Calculated properties

1. tungsten monocarbide (WC) in P-6m2, WC structure, under uniaxial compressive stress along [2-1-10]: r2SCAN (remark: the structure may change to another form before the highest stress; past the first instability in r2SCAN) stiffness of the softest long-wavelength acoustic wave (at 22% compressive strain) -21.7 GPa, stiffness of the softest long-wavelength acoustic wave (at 23% compressive strain) -48.6 GPa, stiffness of the softest long-wavelength acoustic wave (at 24% compressive strain) -62.6 GPa, stiffness of the softest long-wavelength acoustic wave (at 26% compressive strain) -86.3 GPa, stiffness of the softest long-wavelength acoustic wave (at 30% compressive strain) -299.8 GPa
2. Sn2 cluster on Pt(111), most stable structure located, not reacted with the substrate: r2SCAN+rVV10 (remark: this method missed its lab check; the program warned about an electronic state) binding energy per atom against isolated adatoms (positive if bound) -0.11 eV, energy to detach one atom as an isolated adatom -0.23 eV, binding energy per atom against free atoms (positive if bound) 5.33 eV
3. Si(SiH₃)₃-H + HO₂⁻ reaction (aqueous Si-H oxidation, cluster model of Si), 1 further explicit water, etchant at 1 mol/L, multistep oxidation: r2SCAN-D4/SMD//B3LYP-D4 (remark: this method missed its lab check; in ωB97M-V/SMD it lies below a neighboring minimum, so is no barrier from that side; with so few waters the separated reactants lie too high, so the etchant seems too reactive) Gibbs energy of the first transition state relative to the separated reactants (Si-O forms, 25 °C) 25.3 kJ/mol
4. gallium zinc oxide (amorphous, 2 Ga per 1 Zn), O atom (bonded to 2 Ga and 1 Zn; 3.86 Å from the defect) at interstitial H (charge -1; as H on metal; nearest metals Zn at 1.7 Å, Ga at 1.7 Å, Ga at 2.8 Å, Ga at 3.0 Å and Ga at 3.4 Å): r2SCAN (remark: not checked against measurements; a learned potential made the glass; usually not the lowest form at this charge; without the cell's charged background, about 0.2 eV higher per unit of positive charge; with the core hole its sign may differ) initial-state O 1s binding-energy shift (relative to its element's mean in the defect-free film) 0.02 eV, initial-state O 1s binding-energy shift (relative to the same atom without the defect) -0.09 eV
5. aqueous oxidation of the Si-H bond of Si-H on the dimer of a nine-atom cage cut from Si(100) and capped with H (a cluster model of silicon) by H2O2 with NH3, 3 more explicit waters, c(etchant) = 1 mol/L, etchant preassembled, oxidation in multiple steps: ωB97M-V/SMD//B3LYP-D4 (remark: this method missed its lab check; probably too high, as this functional overestimates saddles with a long O-O bond) electronic energy of the second transition state relative to the separated reactants (H-O forms, Si-H breaks and O-O breaks) 59.1 kJ/mol
6. vacancy on the P site near the interface of Al₂O₃ and In-terminated InP (001), 4.9 Å into the InP from interface 2, the lower cation-terminated (001) face of InP against Al2O3, at a site bonded to 4 In, Fermi level at the VBM of InP, against black P: HSE06 (remark: one site in one model; not checked against measurements) formation energy (charge +3) 1.23 eV, formation energy (charge +2) 1.72 eV, formation energy (charge +1) 1.84 eV, formation energy (charge 0) 2.98 eV, formation energy (charge -1) 3.93 eV
7. α-quartz SiO2 in P3221, C on Si's site next to F on O's site, net spin 1 μB at charge 0 and 0 μB at charge -1, in a metastable form at charge -1: r2SCAN (remark: it has rearranged away from the named sites) mass-weighted displacement ΔQ between the charge states (0/-1) 2.48 amu^½ Å, largest displacement of an atom between the charge states (0/-1) 0.27 Å
8. complex of IrCl₂I with AlClI₂ formed when IrCl₃ and AlI₃ exchange ligands in the gas phase, multiplicity = 3: ωB97X-D3(BJ) Ir-Cl distance (bond that the reaction breaks) 4.82 Å, Ir-Cl Mayer bond order (bond that the reaction breaks) 0.00, Al-I distance (bond that the reaction breaks) 4.79 Å, Al-I Mayer bond order (bond that the reaction breaks) 0.02, Ir-I distance (bond that the reaction forms) 2.51 Å, Ir-I Mayer bond order (bond that the reaction forms) 1.15
9. aluminium (Al) in Fm-3m, Ca diffusing by the vacancy mechanism, substitutional on the Al site, paired with V_Al: optB86b-vdW on r2SCAN geometries (remark: the same calculation in r2SCAN missed its lab check on differences between solutes) activation energy of diffusion with equilibrium vacancies 0.86 eV, activation energy of diffusion at a fixed vacancy concentration 0.33 eV
10. Ni2Al3 in P-3m1, S trapped at a vacancy of Al, the lowest of the inequivalent Al sites, S next to 5 Ni and 6 Al: r2SCAN Bader charge of S -0.90 e, Bader volume of S 19.1 Å³
11. perovskite SrZrO₃ supercell of 8 formula units with 1 Sr replaced by La and another 1 by Na, minimum-energy configuration among those sampled, fully optimized, Pm symmetry, a ≤ b ≤ c in pseudocubic notation, monodomain, clamped-cell response at 0 K: r2SCAN+rVV10 with PBEsol's Born charges and ε∞ (remark: this method missed its lab check; the cell is polar, so this may be a frozen ferroelectric's response; its force constants are noisier than usual) lowest principal static permittivity 30.0, middle principal static permittivity 34.5, highest principal static permittivity 34.7
12. (0001)-oriented β-Si₃N₄ capped with Cl and NH at respective areal densities of 6.0 and 6.0 per nm², etch step (*N)2(*NH)SiCl + HF(g) + H2O(g) → (*N)2(*NH)SiF + HCl(g) + H2O(g) (HF replacing Cl, with H2O as the proton's relay), supercell cross-section 1.50 nm²: HSE06-D3(BJ)//r2SCAN+rVV10 with a CCSD(T) cluster correction (remark: r2SCAN+rVV10 missed its lab check on barriers) activation barrier (from the adsorbed state) 1.57 eV, transition-state energy (relative to the separated reactants) 1.02 eV, reverse barrier (from the adsorbed products) 2.14 eV, overall barrier (largest rise from any state to a later one, desorption included) 1.57 eV